Calculated properties

DFT-r2SCAN run on ordered Al0.5Ga1.5O3 (Cm) finished: average volume per atom = 10.3 Å³/atom
DFT (LDA) run on ordered Sc0.75In0.25N (Pm-3m), pressurized to 1.5 GPa finished: average volume per atom = 11.2 Å³/atom
DFT-PBEsol run on Ag1 Hf1 O5 P1 (C2/c) finished: average volume per atom = 13.2 Å³/atom
DFT (LDA) run on Sr2Mg2HfScPt4 (C222) finished: average volume per atom = 21.4 Å³/atom